B2 Ba2 Ca1 O2 Se4 (P1̄) / HLE16 (remark: doubtful) / CBM effective mass 1.19 m_e
Mn3 Nb2 V1 (P4/mmm) / PBEsol / lowest q = 0 optical phonon frequency ν_opt (minus sign if imaginary) 101.0 cm⁻¹
Bi1 O4 Ta1 (I4₁/a) / MACE-MPA-0+D3(BJ) (machine-learned potential) / lowest q = 0 optical phonon frequency ν_opt (minus sign if imaginary) 54.02 cm⁻¹
ordered CoPSe₀.₂₅S₀.₇₅ (R3) / GW (G₀W₀@r2SCAN) / calculated minimum vertical band gap 1.969 eV